## F-terminated α-Al2O3(0001) (15.3 F/nm²), reaction Al(acnac)2* + F* → Al vacancy + AlF(acnac)2(g) (acnac = 4-iminopent-2-en-2-olate) at a top Al atom (originally bonded to 3 O and 3 F), lateral cell area of 1.37 nm²
r²SCAN+rVV10 results
remark: not checked against measurements; a state may be metastable; crowded by its periodic images
desorption energy of the etch product: 2.30 eV

## bare bixbyite In2O3(111), reaction InCl3(py)2* + 3 H* (on O) → In vacancy holding 3 H + InCl3(py)2(g) (py = pyridine) at a top In atom (originally bonded to 5 O), 1.78 nm² cell
r²SCAN+rVV10 results
remark: not checked against measurements; a state may be metastable
desorption energy of the etch product: 3.02 eV

## HfF4(100) with one added HfF4 unit, reaction Hf(acac)2* + 2 F* → HfF2(acac)2(g) at the added Hf atom (originally bonded to 6 F), 1.52 nm² cell
RPBE//r²SCAN+rVV10 results
remark: not checked against measurements
desorption energy of the etch product: 0.19 eV

## GaF3(01-12) surface at a six-coordinate site, reaction Ga(hfac)2* + F* → Ga vacancy + GaF(hfac)2(g) at a top Ga atom (originally bonded to 6 F), lateral cell area of 2.01 nm²
rev-vdW-DF2//r²SCAN+rVV10 results
remark: not checked against measurements; a state may be metastable
desorption energy of the etch product: 3.14 eV

## LaF3(0001), reaction La(C2H5)2* + F* → La vacancy + LaF(C2H5)2(g) at a top La atom (originally bonded to 9 F), 1.33 nm² cell
HSE06-D3(BJ)//r²SCAN+rVV10 results
remark: not checked against measurements; a state may be metastable
desorption energy of the etch product: 5.44 eV

## adsorbate-free wurtzite ZnO(10-10), reaction ZnCl2(NH3)* + 2 H* (on O) → Zn vacancy holding 2 H + ZnCl2(NH3)(g) at a top Zn atom (originally bonded to 3 O), lateral cell area of 1.34 nm²
ωB97M-V//r²SCAN+rVV10 results
remark: not checked against measurements; a state may be metastable
desorption energy of the etch product: 3.25 eV

## fluorinated m-HfO2(-111) with 18.3 F/nm², reaction Hf(acac)2* + 2 F* → Hf vacancy + HfF2(acac)2(g) at a top Hf atom (originally bonded to already come out onto the surface, 6.3 Å from its site, and has 6 F), reconstructed surface, 1.31 nm² cell
ωB97M-V//r²SCAN+rVV10 results
remark: not checked against measurements; the surface has many rebuilt forms, and lower ones may exist; the surface is metastable, as it has a lower form
desorption energy of the etch product: 4.16 eV

## amorphous HfO2 with an unpassivated surface, reaction Hf(OCH3)4* + 4 H* (on O) → Hf vacancy holding 4 H + Hf(OCH3)4(g) at a top Hf atom (originally bonded to 5 O), lateral cell area of 1.19 nm²
rev-vdW-DF2//r²SCAN+rVV10 results
remark: not checked against measurements; a state may be metastable; one patch of a glass that a learned potential made
desorption energy of the etch product: 2.83 eV

## α-AlF3(01-12) with one extra AlF3 formula unit, reaction Al(NH3)* + 3 F* → AlF3(NH3)(g) at the added Al atom (originally bonded to 5 F), lateral cell area of 1.92 nm²
r²SCAN+rVV10 results
remark: not checked against measurements; a state may be metastable
desorption energy of the etch product: 2.77 eV

## (110) CuCl surface, reaction Cu(CNCH3)2* + Cl* → Cu vacancy + CuCl(CNCH3)2(g) at a top Cu atom (originally bonded to 3 Cl), lateral cell area of 1.60 nm²
RPBE//r²SCAN+rVV10 results
remark: not checked against measurements; the whole slab distorted, so it may not be the real surface
desorption energy of the etch product: 0.35 eV

## fluorinated β-Ga2O3(010), with 11.6 F per nm², reaction Ga(CO)* + 3 F* → Ga vacancy + GaF3(CO)(g) at a top Ga atom (originally bonded to 3 F and 2 O), 1.37 nm² cell
HSE06-D3(BJ)//r²SCAN+rVV10 results
remark: not checked against measurements; the surface is metastable, as it has a lower form
desorption energy of the etch product: 4.55 eV

## (100) HfF4 surface, reaction Hf(CH3CN)* + 4 F* → Hf vacancy + HfF4(CH3CN)(g) at a top Hf atom (originally bonded to 6 F), lateral cell area of 1.52 nm²
RPBE//r²SCAN+rVV10 results
remark: not checked against measurements
desorption energy of the etch product: 1.00 eV

## CoCl2(10-14) with one added CoCl2 unit, reaction Co(acac)* + Cl* → CoCl(acac)(g) at the added Co atom (originally bonded to 4 Cl), 1.49 nm² cell
rev-vdW-DF2//r²SCAN+rVV10 results
remark: not checked against measurements
desorption energy of the etch product: 1.50 eV

## ZrF4 (β polymorph), (100) surface, reaction Zr(THF)2* + 4 F* → Zr vacancy + ZrF4(THF)2(g) at a top Zr atom (originally bonded to 6 F), lateral cell area of 1.54 nm²
ωB97M-V//r²SCAN+rVV10 results
remark: not checked against measurements
desorption energy of the etch product: 4.27 eV

## ScF3(100) surface at its five-coordinated site, reaction ScBr* + 2 F* → Sc vacancy + ScF2Br(g) at a top Sc atom (originally bonded to 5 F), lateral cell area of 1.62 nm²
RPBE//r²SCAN+rVV10 results
remark: not checked against measurements; the vacancy's form may be peculiar to r2SCAN+rVV10
desorption energy of the etch product: 4.46 eV

## (10-14) MgCl2 surface, reaction Mg(CF3COO)* + Cl* → Mg vacancy + MgCl(CF3COO)(g) at a top Mg atom (originally bonded to 5 Cl), lateral cell area of 1.56 nm²
ωB97M-V//r²SCAN+rVV10 results
remark: not checked against measurements
desorption energy of the etch product: 3.38 eV

## (10-14) NiCl2 surface, reaction Ni(NH3)* + 2 Cl* → Ni vacancy + NiCl2(NH3)(g) at a top Ni atom (originally bonded to 5 Cl), lateral cell area of 1.44 nm²
rev-vdW-DF2//r²SCAN+rVV10 results
remark: not checked against measurements
desorption energy of the etch product: 2.84 eV

## InF3(01-12), reaction InCl2* + F* → In vacancy + InFCl2(g) at a top In atom (originally bonded to 6 F), 1.17 nm² cell
rev-vdW-DF2//r²SCAN+rVV10 results
remark: not checked against measurements; a state may be metastable
desorption energy of the etch product: 3.47 eV

## amorphous AlOF, reaction Al(acac)3* → Al vacancy + Al(acac)3(g) at a top Al atom (originally bonded to 4 F and 2 O), reconstructed surface, 1.39 nm² cell
rev-vdW-DF2//r²SCAN+rVV10 results
remark: not checked against measurements; a state may be metastable; crowded by its periodic images; one site of one small amorphous model
desorption energy of the etch product: 2.61 eV